According to r²SCAN, BaGa2SiSe6 (P1) has an a-axis lattice thermal conductivity at 300 K (r2SCAN, phonon BTE) of 0.68 W m-1 K-1, a κ_lat,b (300 K, BTE, r2SCAN) of 0.73 W m-1 K-1, a lattice contribution to the c-axis thermal conductivity at 300 K from Boltzmann transport theory at the r2SCAN level of 0.68 W m-1 K-1, a mean free path above which phonons carry half of the heat at 300 K (Boltzmann transport, r²SCAN) of 14.0 nm, an average LTC at 300 K excluding isotope scattering, from r2SCAN Boltzmann transport calculations of 0.72 W m-1 K-1 and a fractional four-phonon contribution to the inverse lifetime of heat-carrying phonons at 300 K from Boltzmann transport theory at the r2SCAN level of 14.3 %.

At the r²SCAN level, Hg2MgO3 (Cmc21) shows a V/N of 15.4 Å^3/atom.

According to HSE06, Al2CuAgS4 (I-42m) has a calculated lowest direct bandgap of 2.53 eV.

According to r²SCAN, ZnNi6Pr12 (Im-3) has a ratio of the second-largest to the largest principal plasma energy of 1, a solar absorptance of a flat surface of 38 %, a T_vis (daylight, 10 nm thick film) of 25 %, a Q_LSP (−ε′/ε″) at 633 nm of 0.25, a 633 nm reflectivity of 58 % and a reflectance difference between polarizations at 633 nm of 0 points.

At the r²SCAN level, the (101) surface of HfTi3N (Pm) shows a specific surface energy of 2.25 J/m².

According to the Bethe-Salpeter equation (on r2SCAN's bands, from G0W0's gap), NaCl-type BaPo has a calculated energy of the lowest optically active exciton (with Eg from G0W0) of 3.04 eV.

According to r2SCAN, from the Fermi surface, AuPt3 (Pm-3m) has an average Drude plasma frequency of 6.89 eV.

At the r2SCAN+rVV10 level, ZnMg2S3 (Cc) shows a lattice contribution to the thermal conductivity at 300 K, maximized over direction (Boltzmann equation, r2SCAN functional) of 13.95 W m-1 K-1.

According to r²SCAN, ordered VW0.5Mo0.5 (Fm-3m) has an enthalpy of formation of -0.10 eV atom⁻¹.

At the HSE06+D3 level, CdGa4Sb4S (R3m) shows a calculated lowest direct bandgap of 0.87 eV, a bandgap calculated with spin–orbit coupling (SOC) of 0.63 eV, a density ρ of 5.58 g/cm^3 and an energy above the lowest-energy combination of other phases of 9 meV/atom.

At the r2SCAN+rVV10 level, BiAl2P (I-42d) shows a density ρ of 4.81 g/cm^3, an energy above the lowest-energy combination of other phases of 66 meV/atom and a cohesive energy of the solid of 3.69 eV atom⁻¹.

At the r²SCAN level, CrB-type MoB shows a ratio of the second-largest to the largest principal plasma energy of 0.88, a solar absorptance of a flat surface of 35 %, a T_vis (daylight, 10 nm thick film) of 23.5 %, a Q_LSP (−ε′/ε″) at 555 nm of 0.18, a 555 nm reflectivity of 56 % and a reflectance difference between polarizations at 555 nm of 13 points.

According to r2SCAN+U, TaTiCrO6 (P42nm) has a density ρ of 6.48 g/cm^3 and an energy above the lowest-energy combination of other phases of -1 meV/atom.

At the r2SCAN+rVV10 level, Ag2HgSnTe4 (I-42m) shows a density ρ of 6.51 g/cm^3, an energy above the lowest-energy combination of other phases of 20 meV/atom and a cohesive energy of the solid of 2.71 eV atom⁻¹.

According to Boltzmann equation in the hybrid HSE06, rhombohedral LaAlO3 (R-3c) has a κC/(κP + κC) at 300 K (phonon BTE, HSE06) of 8.16 %, a lattice thermal conductivity anisotropy ratio κ_max/κ_min at 300 K (BTE, HSE06) of 1.33, a lattice contribution to the thermal conductivity at 300 K, minimized over direction (Boltzmann equation, HSE06 hybrid functional) of 8.07 W m-1 K-1, a mean frequency-normalised phonon linewidth at 300 K from HSE06 Boltzmann transport of 2.17 % and a directionally averaged HSE06 κL at 300 K of 8.96 W m-1 K-1. Experiment gives it a thermal conductivity of 0.32 W/(cm K) (single crystal, substrate at superconducting YBCO bolometer operating temperature).

At the HSE06 level, SnAl2Ga2Sb2Se (Fmm2) shows a calculated lowest direct bandgap of 1.10 eV.

According to PBEsol, for the best-conducting or the mean polarisation, Heusler ScPd2In (Fm-3m) (wavelength: 800, thickness: 10) (remark: above a zero of ε1 at 2.01 eV that is too damped to count) has a lowest plasmon energy (best-conducting or mean polarization) of 11.90 eV.

At the HSE06 level, Mg2Sr3O5 (Immm) shows a calculated lowest direct bandgap of 2.87 eV and a bandgap calculated with spin–orbit coupling (SOC) of 2.70 eV.

According to HSE06, CrInTeO6 (P321) (temperature: 300) has a four-phonon scattering fraction for heat-carrying phonons at 300 K (BTE, HSE06) of 2.3 % and a cutoff MFP giving half of the total lattice thermal conductivity at 300 K by the BTE with the HSE06 hybrid functional of 117.3 nm.

At the DD-r2SCANH with spin-orbit coupling level, ferroelectric NbLiO3 (R3c) shows a bandgap difference (lowest direct − fundamental, DD-r2SCANH) of 0.09 eV.

According to Boltzmann equation in the hybrid HSE06, rock-salt BaTe (Fm-3m) has a lattice thermal conductivity anisotropy ratio κ_max/κ_min at 300 K (BTE, HSE06) of 1.00, a lattice contribution to the thermal conductivity at 300 K, minimized over direction (Boltzmann equation, HSE06 hybrid functional) of 7.38 W m-1 K-1, a mean relative phonon linewidth at 300 K (HSE06) of 1.1 % and an orientationally averaged κph at T = 300 K from the BTE with HSE06 force constants of 7.38 W m-1 K-1.

According to r2SCAN+rVV10, TlHgAc (P63mc) has a density ρ of 11.65 g/cm^3, an energy above the lowest-energy combination of other phases of -33 meV/atom, a cohesive energy of the solid of 2.89 eV atom⁻¹ and a density of states at the Fermi energy of 0.06 per eV per atom.

At the r2SCAN, with independent particles level, BiRhBa (C2/m) (gap: HSE06, wavelength: 193, period: 100, width: 30, height: 150) shows an optical constant n of the film at a wavelength of 193 nm of 1.52 and an imaginary refractive index k of the film at 193 nm of 1.84.

At the HSE06 level, RaSi2O5 (C2/c) shows a calculated band-gap energy of 6.26 eV.